{"formula": "Cs₄KH₅", "case": "slab cut parallel to the (112̄0) plane, approximately 9 Å thick, indexed in the ordered unit cell, with Li on the outermost Cs sites", "xc": "GGA-PBEsol", "thickness excluding van der Waals radii [Å]": 7.545, "distance from a substituted site to the nearest host atom in the film [Å]": 1.803}
{"formula": "monoclinic InGa₇Se₄S₄", "sg": "Pm", "case": "neutral interstitial gallium (Gaᵢ), 32 atoms per supercell, pure elements as reference", "xc": "r2SCAN+D3(BJ)", "E_f [eV]": 2.19}